DFT results

P diffusing along the (11-21)[1-100] STGB of hcp Ru was studied in RPBE (remark: the same calculation in r2SCAN missed its lab check), where its excess energy of P on a substitutional site over the most favorable P configuration there equals 0.00 eV, its energy of the P_Ru–v_Ru pair above the most favourable P configuration there equals 1.40 eV and its energy of the P interstitial/interstitialcy relative to the lowest-energy P configuration there equals 2.44 eV.